Computed values

[DFT-r2SCAN] Cs2Ac2SeS3 (space group Pm), -0.8% axial strain in the [100] direction: theoretical E_g = 2.90 eV
[TASK] Ag2PbBr4 (space group C2/m): direction-averaged hole mass m_h (harmonic mean) = 1.640 m_e
[DFT (LDA)] CoNi2 (space group I4/mmm), -1% (001) biaxial strain: electronic density of states near the Fermi level (within about 0.2 eV) = 0.991 states/eV per atom, avg. Fermi velocity v_F = 3.429 10⁵ m/s, spin polarization ratio near the Fermi energy = -69.27 %, highest spin moment of any atom = 1.770 μB
[CHGNet 0.3.0 (machine-learned potential)] stannite Cu2MnSnSe4 (space group I-42m), +2% biaxial strain in the (001) plane, other dimensions held (remark: without LO-TO splitting): highest Γ-point phonon frequency = 164 cm⁻¹